Simulation summary

CuAu-I ordered In0.5Ga0.5As was studied in SevenNet-0 (machine-learned potential) (remark: without LO-TO splitting), where its ω_max(Γ) equals 216 cm-1.
WPtTe4 (space group No. 10) was studied in rSCAN, where its density of states N(E) averaged over approximately E_F ± 0.2 eV equals 0.537 states/eV per atom.
Within DFT (PBE), magnesium diboride (space group No. 191) (cell parameters taken from HoB2) is found to have a Debye characteristic temperature from elastic data of 787.7 K. Measurements on unstrained MgB2 (phase not stated) find a Debye temperature of 1050 K (calorimetric, from fields 0-9 T, specific heat).
Within SevenNet-l3i5 (machine-learned potential), MoSi2C3 (space group P3m1) is found to have a mean atomic volume of 11.3 A^3/atom.
cubic perovskite CaHfO3 (space group Pm-3m) (at 3 GPa) was studied in PET-OMat-S+D3(BJ) (machine-learned potential), where its mean atomic volume equals 13.4 A^3/atom.
Within DFT (LDA), TaVS5 (space group No. 6) (under an applied pressure of 0.5 GPa) (remark: doubtful) is found to have a largest local spin magnetic moment μ_spin of 0.001 μB.
tetragonal WO3 (space group P4/ncc) (+3% uniaxial strain along [110]) was studied in DFT (PBEsol) (remark: doubtful), where its harmonic mean of the directional hole effective masses equals 1.626 m₀ and its strain energy per atom equals 7.699 meV atom⁻¹.
CdHgSTe (space group No. 160) was studied in Stillinger-Weber (force field), where its bulk modulus K equals 51 GPa.